α-cristobalite SiO2(101) with a single-silanol density of 4.9 nm⁻², reaction O-SiHCl2* + OH → O-SiCl2* + H2O (hydrogen abstraction by a radical; following O-H* + SiHCl3 → O-SiHCl2* + HCl; the grafted Si is bonded to one O of the surface), 1.63 nm² supercell
functional: HSE06-D3(BJ)//r2SCAN+rVV10
remark: not checked against measurements; a higher saddle may lie on the way; depends by tenths of an eV on whether the radical is hydrogen-bonded; depends on whether the radical takes a hydrogen bond; the saddle covers only a later part of the step
activation barrier (from the start of the path): 1.21 eV
transition-state energy (relative to the separated reactants): -0.39 eV